Calculated properties

wurtzite gallium(III) nitride (space group P6₃mc), Os_{Ga} defect, N↑ − N↓ equivalent to 1 μB at q = +2 and 0 μB at q = +1 by HISS (remark: from an extrapolated curve; such barriers missed their lab check, and real ones can be far lower) -> classical capture barrier from the configuration-coordinate curves (hole capture at charge +1) 0.21 eV
[Ga(C₃H₄N₂)(H₂O)₅]³⁺(aq), octahedral, singlet, ligand bound by 1 ring N, protonated at ring N; ligand, in any protonation state: pyrazole by ωB97M-V/SMD//B3LYP-D4 with no outer waters -> intrinsic atomic orbital charge on Ga 1.39 e, intrinsic atomic orbital charge on the pyrazole ligand 0.35 e, mean intrinsic atomic orbital charge per water ligand 0.25 e, intrinsic atomic orbital charge on the most positive H 0.459 e
slab of Si(111) whose top-layer atoms are each capped with one H, etch step (*Si)3Si• + BCl3(g) → (*Si)3SiCl + BCl2(g) (the dangling bond taking Cl from BCl3), 1.15 nm² surface cell by r²SCAN+rVV10 -> Si-Cl distance at the transition state (a bond that the reaction forms) 2.19 Å, Cl-B distance at the transition state (a bond that the reaction breaks) 2.25 Å
hydroxylated (101) face of α-cristobalite SiO₂ with 4.9 OH nm⁻² present as single silanols, band of the Si-O stretch of OH bonded to Si (mixed with the motion of the slab's own bonds; the higher in wavenumber of 2 such; one mode per cell) at the reacting site after the step O-H* + HfCp(NMe2)3 → O-Hf(C5H5)(NMe2)2* + HNMe2, cell area 1.6 nm² by PBEsol (remark: not checked against measurements; the product may have lower forms; rough, from few k-points) -> infrared intensity (per cell, summed over both in-plane directions) 150 km/mol
InP(110) + 16.3 F/nm² (adsorbed on the bare surface), 1.47 nm² surface cell by r²SCAN+rVV10 (remark: a rebuilt layer, which a real surface needn't reach) -> mean Bader charge (added F bonded to 1 P) -0.81 e, mean F-P bond length (added F bonded to 1 P) 1.563 Å
clean TiN(100), reaction Mo(PhEt)2 → Mo(PhEt)* + PhEt* (Mo(PhEt)2 = bis(ethylbenzene)molybdenum) at a full inhibitor layer of butanal (bound by butanal → C4H7O* + ½ H2; 5.6 per nm²), less one molecule per cell,, in-plane cell area 1.78 nm², pressure of the gas 10 Pa by transition-state theory on r²SCAN+rVV10 (remark: not checked against measurements; from a constrained structure, not a true saddle; the final products' energy is unknown; with estimated vibrations) -> log10 of the net rate per site in s⁻¹, ignoring competing reactions (150 °C) -91.1, log10 of the net rate per site in s⁻¹, ignoring competing reactions (250 °C) -74.1, log10 of the net rate per site in s⁻¹, ignoring competing reactions (350 °C) -62.4
pair of neutral Co and In atoms in vacuum, lowest state found, impact parameter b = 0, vs. E_cm by scalar-relativistic r²SCAN (remark: not checked against measurements; r2SCAN's free Co atom has a configuration that isn't the lowest in CCSD(T)) -> distance of closest approach (at 1 eV) 1.905 Å, distance of closest approach (at 3 eV) 1.791 Å, distance of closest approach (at 10 eV) 1.591 Å, distance of closest approach (at 30 eV) 1.361 Å, distance of closest approach (at 100 eV) 1.094 Å
amorphous InGaZnO4 of low density (5.53 g/cm³), H atom (neighbours Ga at 1.55 Å (which has 3 O); nearest O at 2.60 and 2.66 Å) at an O vacancy holding one H (charge -1; as H on metal; the missing O was bonded to 1 Ga and 2 Zn; nearest metals Ga at 1.6 Å, Zn at 2.4 Å, Zn at 2.8 Å, Zn at 3.3 Å and Ga at 3.3 Å) by r2SCAN (remark: such values missed their lab check, which had only other elements; a learned potential made the glass; metals trap two of the electrons, and in HSE06 such forms are almost never as stable as charge +1) -> quadrupole coupling C_Q of ²H 0.077 MHz, field-gradient asymmetry η 0.08
the gas-phase dissociative electron attachment e⁻ + Ta(NtBu)F2 → Ta(NtBu)F⁻ + F by r²SCAN-D4//ωB97X-D3(BJ) (remark: not checked against measurements) -> thermochemical threshold energy at 0 K 5.56 eV
amorphous Ga-Zn oxide (Ga:Zn = 1:5), O atom (bonded to 1 Ga and 2 Zn; 3.21 Å from the defect) at interstitial H (charge -1; as H on metal; nearest metals Zn at 1.7 Å, Zn at 1.8 Å, Zn at 2.6 Å, Zn at 3.3 Å and Zn at 3.3 Å) by r2SCAN (remark: such values missed their lab check; a learned potential made the glass; usually not the lowest form at this charge) -> quadrupole coupling C_Q of ¹⁷O 4.61 MHz, field-gradient asymmetry η 0.52
bilayer of WSSe (Se-W-S from the bottom) on WSSe (S-W-Se from the bottom) sliding from AbA BcB to AbA CaC stacking, stacking notation starts at the bottom, capitals mark anions by r²SCAN+rVV10 (remark: this method missed its lab check) -> width of a shear domain wall (Frenkel-Kontorova model) 4.74 nm
Ru (ruthenium metal) (space group P6₃/mmc), (01-14) slab, unreconstructed (0001) vicinal by PBEsol (remark: not checked against measurements) -> work function 4.6 eV; vs experiment: Ru (hcp, P63/mmc): work function 4.8 eV (polycrystal)